First-principles data

FeSnPb2O6 (R3) / rev-vdW-DF2 (remark: doubtful: it includes the strain energy of another functional's geometry) / alloy formation enthalpy from the R-3 parent compounds FePbO3 and SnPbO3: 38.14 meV per atom